Simulation summary

Ge2TeSe2 [P4/nmm] by vdW-DF3-opt2 => magnetic moment 0.00 μ_B/atom
LiTiO(AsO4) [C2/c] by HSE06+D3 => magnetic moment 0.00 μ_B/atom